Simulation summary

SevenNet-l3i5 (machine-learned potential) gives RbKAuP (P21/m) (remark: without LO-TO splitting) a highest zone-center phonon of 298 cm⁻¹.
MACE-MPA-0 (machine-learned potential) predicts that Ru2PtCu4Al3 (P3m1) (remark: without LO-TO splitting) has a highest zone-center phonon of 351 cm⁻¹.
PET-OMat-S (machine-learned potential) predicts that Ni4IrCu2 (C2/m) (remark: without LO-TO splitting) has a highest zone-center phonon of 270 cm⁻¹.
GGA-PBEsol gives GaVSe4 (Pnc2) (remark: without LO-TO splitting) a highest zone-center phonon of 266 cm⁻¹.
LDA predicts that CoNi7 (P-6m2) (remark: without LO-TO splitting) has a highest zone-center phonon of 318 cm⁻¹.
r²SCAN predicts that UWN4 (P4/mmm) (+1.5% (001) biaxial strain, out-of-plane dimension fixed) (remark: without LO-TO splitting) has a highest zone-center phonon of 730 cm⁻¹.
LC-ωPBE gives Li2SrCrO4 (I-42m) (remark: without LO-TO splitting) a highest zone-center phonon of 776 cm⁻¹.
PET-MAD-S 1.6 (machine-learned potential) predicts that Ag12Sn3Au (Fmm2) (remark: without LO-TO splitting) has a highest zone-center phonon of 151 cm⁻¹.